Simulation summary

Calculations on AlCHfTa (space group P$\bar{6}$m2) with r²SCAN yield a worst-axis ρ$_{0λ}$ of 21.2 ×10⁻¹⁶ Ω m².
With r²SCAN, we obtain for Al$_{2}$PrZn$_{2}$ (space group I4/mmm) a worst-axis ρ$_{0λ}$ of 23.4 ×10⁻¹⁶ Ω m².
With r²SCAN, we obtain for Fe$_{2}$Ir$_{3}$Rh$_{3}$ (space group Pmmm) a worst-axis ρ$_{0λ}$ of 13.2 ×10⁻¹⁶ Ω m².
With r²SCAN, we obtain for NbRu$_{5}$Ta$_{6}$ (space group Immm) a worst-axis ρ$_{0λ}$ of 19.4 ×10⁻¹⁶ Ω m².